Simulation summary

lone Au ad-atom on Ag(111) by r2SCAN+rVV10 → nearest-neighbor Ag distance at the saddle point of the minimum-barrier hop 2.64 Å, adatom height at the transition state of the easiest hop, relative to the clean surface's outermost atom 2.02 Å, q_Bader at the saddle point of the easiest hop -0.32 e, magnitude of the adatom's Hirshfeld spin moment at the transition state of the lowest-barrier hop 0.00 μB